DFT results

Calculations on Sb substituting for S (site 1 of 6) in NbWMoS6 (P3m1) (1 in 24) with HSE06+D3(BJ) yield a DOS near EF (about ±0.4 eV) of 0.133 states/eV per atom.
With r2SCAN meta-GGA, we obtain for a (110)-oriented Ca2Ru3O8 surface (C2/m) (5.0-Å-thick slab) an average distance from each atom to its closest neighbor of 1.960 Å, a slab thickness d between the centres of the outermost atoms of 3.844 Å and a minimum nearest-neighbour distance of 1.762 Å.
Calculations on Al2Se2Te (I41md) with B1WC yield a calculated band gap of 3.4 eV.
With AM05, we obtain for iron substituting for aluminum (Fe_Al) (11-fold site) in δ-Pd2Al3 (1 out of 18) (remark: doubtful: it includes the strain energy of another functional's geometry) a ΔE_sub of 2.2 eV.